Calculated properties

We ran hybrid DFT (HSE06) on monoclinic Al₂Ga₂InSb₅ (Cm, No. 8) and found that its calculated band gap Eg is 1.09 eV.
We ran M08-HX on orthorhombic MgS (Pmmn, No. 59) and found that its calculated minimum direct energy gap is 6.228 eV.
When monoclinic HgSn₂Pb₂S₅ (Cm, No. 8) (under biaxial strain of +0.75% in the (010) plane) is calculated with DFT (PBEsol), the lowest zone-centre optic mode frequency (negative when imaginary) is 24.46 cm⁻¹.
When hexagonal Au₂SbTe (P6̄m2, No. 187) (fixed Cu₂SbTe cell) is calculated with hybrid DFT (HSE06), the calculated band gap Eg is 0.00 eV.
We ran BEEF-vdW on tetragonal AlAgMg₂Se₄ (I4̄2m, No. 121) (under biaxial strain of +1.6% in the (001) plane) and found that its atomic volume is 26.7 Å³ per atom.
We ran mBEEF on rhombohedral Sr₂SbBr (R3̄m, No. 166) (remark: doubtful) and found that its average electron effective mass is 0.47 m₀.
When hexagonal Rh₆LiSi₄ (P6̄m2, No. 187) is calculated with hybrid DFT (HSE06), the density of states N(E) averaged over approximately EF ± 0.4 eV is 0.289 states/eV per atom.
We ran hybrid DFT (HSE06) on monoclinic Bi₂MgF₈ (C2/m, No. 12) and found that its density is 6.155 g/cc, its average nearest-neighbor distance ⟨dNN⟩ is 2.056 angstrom, its cell length a is 9.828 angstrom, its lattice constant b is 7.257 angstrom, its length of lattice vector c is 4.805 angstrom and its lattice parameter β (conventional cell) is 110.7 °.
When tetragonal RuPdSrGe₂ (I4̄m2, No. 119) is calculated with DFT (PBEsol), the basal-plane ρλ is 21.96 10⁻¹⁶ Ω m², the c-axis resistivity–mean free path product is 16.08 10⁻¹⁶ Ω m², the polycrystalline Poisson's ratio ν (Hill average) is 0.242, the vL (polycrystal) is 4.741 km s⁻¹, the aggregate shear-wave velocity VS is 2.767 km s⁻¹ and the ΘD (elastic) is 343.4 K.
We ran v2-sregTM on orthorhombic InScCdO₄ (Imma, No. 74) and found that its average electron effective mass is 0.28 m₀.
When baddeleyite (ZrO₂) (pressurized to 10 GPa) is calculated with DFT (r2SCAN), the longest center-to-vertex distance in the O coordination polyhedron is 2.198 angstrom and the volume change is -6.355 %.
When cubic Ru₂Si (Fm3̄m, No. 225) is calculated with hybrid DFT (HSE06), the density of states N(E) averaged over approximately EF ± 0.2 eV is 0.799 states/eV per atom and the Fermi-surface average of vF is 6.537 10⁵ m/s.
When tetragonal Re₄Nb (I4/mmm, No. 139) is calculated with DFT (r2SCAN), the density is 18.11 g/cc, the average nearest-neighbor distance ⟨dNN⟩ is 2.705 angstrom, the cell length a is 3.121 angstrom, the length of lattice vector c is 15.78 angstrom and the mean bond length between the Re site and its 8 nearest neighbours is 2.710 angstrom.
We ran DFT (PBEsol) on orthorhombic Zn₄CuIr₂ (Cmmm, No. 65) and found that its formation enthalpy is -0.20 eV atom⁻¹.
When InAlBP3 (Cm) is calculated with evGW0@r2SCAN, the calculated band gap Eg is 1.53 eV.
When WRuAg2 (Ama2) is calculated with hybrid DFT (HSE06), the calculated band gap Eg is 0.00 eV.